Computed values

manganese copper selenide Mn3Cu3Se8 (space group #166), neutral copper monovacancy (6-fold site), 28-atom simulation cell
functional: r²SCAN+rVV10
density of states within about 0.4 eV of the Fermi energy: 0.512 states/eV per atom
DOS spin polarization near EF: 40.24 %
net spin magnetic moment per cell: 17.2 μB
maximum atom-resolved spin moment: 3.588 μB

Zr-Pd-Al compound ZrPd4Al3 (space group #166), tantalum at the zirconium position, 1-in-4 replacement
functional: r²SCAN+SOC
density of states within about 0.4 eV of the Fermi energy: 0.479 states/eV per atom

Sc8C4N (space group #166), silicon at the carbon position (site 2 of 2), with 6.25% silicon
functional: DFT (PBEsol)
remark: doubtful: the average over energy may be far from the value at the Fermi level itself, and can even change the other way
density of states within about 0.4 eV of the Fermi energy: 0.630 states/eV per atom

Nb-Pt-Zn compound NbPt12Zn3 (space group #123)
functional: r²SCAN+SOC
density of states within about 0.4 eV of the Fermi energy: 0.644 states/eV per atom